First-principles data

r²SCAN gives C on Si's site next to F on O's site in alpha-quartz SiO2 (P3221) (charge 0, C1 symmetry, local vibrational mode: the highest of 4, mainly a stretch of O-C) (remark: its lab check passed, but had no case like this) a ν_harm of 1305 1/cm, a harmonic vibrational wavenumber after ¹²C → ¹³C isotopic substitution of the defect's C of 1290 1/cm and a harmonic wavenumber after ¹⁶O → ¹⁸O isotopic substitution of one oxygen atom 1.35 Å from the defect's carbon of 1273 1/cm.